Calculated properties

According to PBEsol, K₂CoNiF₆ in P4/mmm (remark: doubtful: a missing or small moment may come from starting with too little spin, or none) has a unit-cell edge length a of 3.914 Å, a lattice constant c of 7.988 Å, a ρ of 4.203 g/cm³ and an average nearest-neighbor distance of 2.108 Å.
At the PBEsol+D3 level, Zn₇SSe₆ in Imm2 shows a hole effective mass (harmonic mean over directions) of 0.261 m0.
According to PBE, SnSi₃C₄ in Amm2 has a hole effective mass (harmonic mean over directions) of 0.460 m0.
According to PET-MAD-S 1.6 (machine-learned potential), Si₂GeSn in Pmm2 (+3% (001) biaxial strain) has an E_strain of 14.31 meV per atom and an average of the two in-plane principal stresses (tension taken as positive) of 3.091 GPa.